optB88-vdW predicts that ordered In0.125Ga0.875P (R3m) has a calculated largest eigenvalue gap in the neighborhood of the Fermi level of 1.103 eV and a calculated occupied-unoccupied gap of 1.103 eV.
SOGGA gives intermetallic SrMg2PtIn (100) (I4mm) (13.1-Å-thick slab) a calculated bandgap of 0.00 eV.